Calculated properties

Within r2SCAN meta-GGA, Li2ZrSe3 [C2/m] is found to have a hole effective mass along b of 0.58 m₀, a hole effective mass along the a axis of 0.59 m₀ and a hole effective mass mh* normal to the (001) plane of 1.2 m₀.
Within r2SCAN+rVV10, C6H4FeN3O4S [P-1] is found to have a m*h (23° off [1−1−1]) of 1.6 m₀, a m*h (3° off [01−1]) of 2.7 m₀ and a m*h (21° off [111]) of 5.2 m₀.
C10H8Br2Cl2CuN2 [P21/c] was studied in r2SCAN+rVV10, where its hole effective mass along b equals 14 m₀.
Within r2SCAN meta-GGA, Sr2RuSbO6 [P21/c] is found to have a hole effective mass along b of 5.5 m₀, a m* of holes at 6° from the c-axis of 26 m₀ and a hole effective mass at 6° from the a* axis of 42 m₀.
Cs3Tl3SrBr8 [R-3m] was studied in r2SCAN+rVV10, where its hole effective mass mh* in the (001) plane equals 1.5 m₀ and its hole effective mass along c equals 2.9 m₀.
Within r2SCAN+rVV10, MgGaAlSe4 [I-4] is found to have a hole effective mass mh* in the (001) plane of 1.8 m₀ and a hole effective mass along c of 1.3 m₀.
Within r2SCAN+U, Pb2Mn3(HPO4)2(PO4)2 [P21/c] is found to have a m* of holes at 5° from the c-axis of 14 m₀ and a hole effective mass at 5° from the a* axis of 42 m₀.
Within r2SCAN meta-GGA, PdP2O6 [C2/c] is found to have a mh* along [101] of 3.0 m₀, a m* of holes at 22° from the c-axis of 41 m₀ and a hole effective mass along b of 47 m₀.
CsTiSn2Cl8 [P-1] was studied in r2SCAN+U+rVV10, where its m*h (10° off [01−1]) equals 3.4 m₀, its hole effective mass at 21° from the a* axis equals 5.5 m₀ and its m*h (14° off [1−1−1]) equals 16 m₀.
Ba2HgO2At2 [C2/m] was studied in r2SCAN+rVV10, where its hole effective mass along b equals 0.68 m₀, its m*h (8° off [10−1]) equals 0.98 m₀ and its m*h (15° off [101]) equals 2.1 m₀.
ZnCN3H6I3 [P1] was studied in r2SCAN+rVV10, where its hole effective mass along the a axis equals 0.41 m₀, its m*h (17° off [01−1]) equals 14 m₀ and its m*h (18° off [011]) equals 45 m₀.
Pu2NI3 [C2/m] was studied in r2SCAN+rVV10, where its hole effective mass along b equals 24 m₀, its hole effective mass at 4° from the a* axis equals 28 m₀ and its m* of holes at 4° from the c-axis equals 40 m₀.